DFT results

Li3(TeO3)(OH) (P21/m) by HSE06 => calculated bandgap energy 5.01 eV